MgZnSSe (space group R3m), -2.4% biaxial strain in the (10-10) plane; LDA (VWN); calculated VBM–CBM gap: 1.7 eV
Fe-Cu-Al compound FeCu₂Al₄ (space group I4/mmm, #139); PBEsol+DMFT; largest persistent d-electron local moment in the paramagnet: 0.491 μ_B; maximum equal-time d-shell moment: 1.655 μ_B; m*/m_band: 1.409